DFT results

Formula; Case; Method; Remark; Reaction energy of the ligand's uptake [eV]
bare hexagonal La2O3(0001); reaction LaCl3* + PEt3(g) → LaCl3(PEt3)* at a top La atom (originally bonded to 6 O), 1.20 nm² cell; RPBE//r2SCAN+rVV10; "not checked against measurements; a state may be metastable"; 0.31
amorphous-state AlF3; reaction Al* + F* + Hacac(g) → Al(acac)* + HF(g) at a top Al atom (originally bonded to 5 F), 1.39 nm² supercell; r2SCAN+rVV10; "not checked against measurements; one site of one small amorphous model"; -0.47
β-ZrF4(-111); reaction Zr* + F* + CH3OH(g) → Zr(OCH3)* + HF(g) at a top Zr atom (originally bonded to 6 F), 1.80 nm² cell; rev-vdW-DF2//r2SCAN+rVV10; not checked against measurements; 0.06
HfF4(100); reaction Hf* + F* + CH3OH(g) → Hf(OCH3)* + HF(g) at a top Hf atom (originally bonded to 6 F), 1.52 nm² cell; rev-vdW-DF2//r2SCAN+rVV10; not checked against measurements; -0.07